monoclinic Th2BeSiC (P2_1/m, no. 11) by r²SCAN → shortest Be–C bond length 1.73 Å, shortest Be–Si bond length 2.30 Å, shortest Th–C bond length 2.44 Å
tetragonal Nb4GaSb2 (I4/mcm, no. 140) by r²SCAN → minimum Ga–Ga interatomic distance 2.49 Å, shortest Nb–Ga bond length 2.69 Å, shortest Nb–Sb bond length 2.85 Å
orthorhombic La2U2S9 (Pmma, no. 51) by r²SCAN → minimum S–S interatomic distance 2.50 Å, shortest U–S bond length 2.75 Å, shortest La–S bond length 2.92 Å
V2Rh3Pt4 (C2/m) by r²SCAN → shortest V–Rh bond length 2.61 Å, minimum Pt–Pt interatomic distance 2.68 Å, shortest Rh–Pt bond length 2.68 Å
peretaite (CaSb4O4(SO4)2(OH)2·2H2O) by r²SCAN+rVV10 → shortest H–O bond length 0.98 Å, shortest S–O bond length 1.47 Å, shortest Sb–O bond length 1.97 Å, shortest Ca–O bond length 2.39 Å
monoclinic Tl3AsCl6 (P2_1/c, no. 14) by r²SCAN+rVV10 → shortest As–Cl bond length 2.50 Å, shortest Tl–Cl bond length 3.06 Å
VPd3Au2 (Cmmm) by r²SCAN → shortest V–Pd bond length 2.67 Å, shortest Pd–Au bond length 2.72 Å, minimum Au–Au interatomic distance 2.81 Å
rhombohedral K4YNp3Se8 (R-3m, no. 166) by r²SCAN+rVV10 → shortest Y–Se bond length 2.90 Å, shortest Np–Se bond length 2.95 Å, shortest K–Se bond length 3.28 Å
rhombohedral Ni4Sb3Te5 (R3, no. 146) by r²SCAN → shortest Ni–Sb bond length 2.60 Å, shortest Ni–Te bond length 2.61 Å
tetragonal LaY3Ag2 (P4/mmm, no. 123) by r²SCAN → shortest Y–Ag bond length 3.12 Å, minimum La–La interatomic distance 3.63 Å
hexagonal Mg14TiCu (P-6m2, no. 187) by r²SCAN → shortest Mg–Cu bond length 2.99 Å, minimum Mg–Mg interatomic distance 3.01 Å, shortest Mg–Ti bond length 3.09 Å
Ca6Cu2Sn7 (C2/m) by r²SCAN → shortest Cu–Sn bond length 2.63 Å, minimum Sn–Sn interatomic distance 2.88 Å, shortest Ca–Cu bond length 3.15 Å, shortest Ca–Sn bond length 3.25 Å